r2SCAN+rVV10 gives NaCu2Se2 (P42/m) a ρ of 4.81 g/cm3, a cohesive energy of 3.46 eV atom⁻¹ and a total DOS at the Fermi energy of 0.281 per eV per atom. r2SCAN+rVV10 gives Cs3Ta(O2)4 (I-42m, #121) a ρ of 5.31 g/cm3 and a cohesive energy of 4.42 eV atom⁻¹. DFT-r2SCAN predicts that ScPdSn (P-62c, #190) has a ρ of 7.70 g/cm3, an energy above the lowest-energy combination of other phases of -37 meV/atom, a cohesive energy of 4.68 eV atom⁻¹ and a total DOS at the Fermi energy of 0.32 per eV per atom. DFT-r2SCAN gives Ta6NbAl (Pmm2, #25) a ρ of 14.02 g/cm3, an energy above the lowest-energy combination of other phases of 22 meV/atom, a cohesive energy of 7.33 eV atom⁻¹ and a total DOS at the Fermi energy of 0.73 per eV per atom. rev-vdW-DF2 gives MgBeBr4 (Cmcm, #63) a ρ of 3.90 g/cm3 and an energy above the lowest-energy combination of other phases of 62 meV/atom. DFT-r2SCAN gives YIr3C (Pm-3m, #221) a ρ of 15.32 g/cm3 and a total DOS at the Fermi energy of 0.357 per eV per atom. As measured, RuAl (Pm-3m) has a density of 7.87 g/cm³ (CsCl type (B2), theoretical density). DFT-PBEsol gives B2 RuAl (Pm-3m) a ρ of 8.07 g/cm3 and a total DOS at the Fermi energy of 0.79 per eV per atom. r2SCAN+rVV10 gives NaLiS (P63/mmc, #194) a ρ of 1.98 g/cm3, an energy above the lowest-energy combination of other phases of 51 meV/atom and a cohesive energy of 3.30 eV atom⁻¹. Experiment gives Zn2SiO4 (willemite, R-3) a density of 4 g/cm³. DFT-r2SCAN gives Zn2SiO4 (I-4) a ρ of 4.36 g/cm3 and a cohesive energy of 4.90 eV atom⁻¹. DFT-r2SCAN gives Sn2(BO3)Cl (P321, #150) a ρ of 4.32 g/cm3, an energy above the lowest-energy combination of other phases of 14 meV/atom and a cohesive energy of 4.97 eV atom⁻¹. In the lab, Cs2LiLaBr6 (elpasolite, Fm-3m) shows a density of 4.2 g/cm³ (single crystal, Ce-doped). r2SCAN+rVV10 gives elpasolite Cs2LiLaBr6 (Fm-3m) a ρ of 4.22 g/cm3, an energy above the lowest-energy combination of other phases of 14 meV/atom and a cohesive energy of 3.74 eV atom⁻¹. In the lab, Al2O3 (R-3c) shows a density of 3.95 g/cm³ (hexagonal) and a cohesive energy of 3052 kJ/mol (α, 0 K, from formation enthalpies). DFT-r2SCAN gives α-Al2O3 (R-3c) a ρ of 3.99 g/cm3, an energy above the lowest-energy combination of other phases of -314 meV/atom and a cohesive energy of 6.45 eV atom⁻¹. rev-vdW-DF2 gives AuBrCl2 (C2/m, #12) a ρ of 5.09 g/cm3. DFT-r2SCAN predicts that Sr2As (I4/mmm, #139) has a ρ of 4.21 g/cm3, an energy above the lowest-energy combination of other phases of 88 meV/atom, a cohesive energy of 3.20 eV atom⁻¹ and a total DOS at the Fermi energy of 0.24 per eV per atom. DFT-r2SCAN predicts that Na3LuF6 (Ia-3, #206) has a ρ of 4.08 g/cm3, an energy above the lowest-energy combination of other phases of 34 meV/atom and a cohesive energy of 4.80 eV atom⁻¹. DFT-r2SCAN gives ZrFe2Si2 (I4/mmm, #139) a ρ of 6.03 g/cm3, an energy above the lowest-energy combination of other phases of -22 meV/atom, a cohesive energy of 5.43 eV atom⁻¹ and a total DOS at the Fermi energy of 0.26 per eV per atom. Experimentally, HfN (cubic, Fm-3m) has a density of 13.84 g/cm³ (theoretical) and a cohesive energy of 7.57 eV per atom (atomization energy from thermochemical data at 298 K). DFT-r2SCAN gives HfN (P63/mmc, #194) a ρ of 13.26 g/cm3, a cohesive energy of 7.10 eV atom⁻¹ and a total DOS at the Fermi energy of 0.303 per eV per atom. Experimentally, CaSO4 (Cmcm) has a cohesive energy of 2887.8 kJ/mol (298 K, enthalpy of atomisation at 298.15 K). Experimentally, CaSO4 (anhydrite, Cmcm) has a density of 3 g/cm³. DFT-r2SCAN predicts that CaSO4 (I222, #23) has a ρ of 2.69 g/cm3, an energy above the lowest-energy combination of other phases of 18 meV/atom and a cohesive energy of 5.11 eV atom⁻¹. rev-vdW-DF2 predicts that CuAlCl4 (P-42c, #112) has a ρ of 2.70 g/cm3. DFT-PBE predicts that LiBe3B2 (P6/mmm, #191) has a ρ of 1.90 g/cm3, an energy above the lowest-energy combination of other phases of 311 meV/atom, a cohesive energy of 4.02 eV atom⁻¹ and a total DOS at the Fermi energy of 0.22 per eV per atom. r2SCAN+D4 predicts that AuICl2 (R3m) has a ρ of 5.20 g/cm3. DFT-r2SCAN predicts that ZrAs2 (Pnma, #62) has a ρ of 6.95 g/cm3, an energy above the lowest-energy combination of other phases of -71 meV/atom, a cohesive energy of 4.77 eV atom⁻¹ and a total DOS at the Fermi energy of 0.12 per eV per atom. DFT-r2SCAN gives Ba2TiGeO6 (Fm-3m, #225) a ρ of 6.61 g/cm3, an energy above the lowest-energy combination of other phases of 71 meV/atom and a cohesive energy of 5.85 eV atom⁻¹. r2SCAN+rVV10 gives K2MnAuAs (P4/nmm, #129) a ρ of 5.14 g/cm3, a cohesive energy of 2.87 eV atom⁻¹ and a total DOS at the Fermi energy of 0.129 per eV per atom.